1. cubic yttrium oxide in Ia-3, #206, Ge–H defect pair (Ge_Y–H_i), charge -1, spin 1/2, on the Y site with 6 O at a mean 2.28 Å, about C1 symmetry, nucleus: Ge with 2 O at 1.92 to 1.93 Å, part of the defect and with the most spin: HSE06 (remark: this charge is never the stable one) quadrupole coupling eQVzz/h of ⁷³Ge 56.2 MHz, field-gradient asymmetry η 0.49, net spin on the atom (in its Voronoi cell) 0.452 electrons, net p spin on the atom (in its PAW sphere) 0.270 electrons, net d spin on the atom (in its PAW sphere) 0.003 electrons
2. tetragonal germanium dioxide, substitutional Mn on the Ge site (Mn_Ge), charge -1, spin 2, about D2h symmetry, nucleus: Ge with 6 O at 1.85 to 1.93 Å, 2.86 Å from the atom with the most spin, mean of 2 alike: HSE06 quadrupole coupling eQVzz/h of ⁷³Ge -22.8 MHz, field-gradient asymmetry η 0.63, net spin on the atom (in its Voronoi cell) 0.005 electrons, net s spin on the atom (in its PAW sphere) 0.005 electrons, net p spin on the atom (in its PAW sphere) 0.002 electrons
3. α-gallium nitride, Ca–Ge defect pair (Ca_Ga–Ge_Ga), charge +1, spin 1/2, about C1 symmetry, nucleus: Ge with 4 N at 1.83 to 1.89 Å, part of the defect, 4.92 Å from the atom with the most spin: HSE06 quadrupole coupling eQVzz/h of ⁷³Ge 15.8 MHz, field-gradient asymmetry η 0.14, net spin on the atom (in its Voronoi cell) 0.000 electrons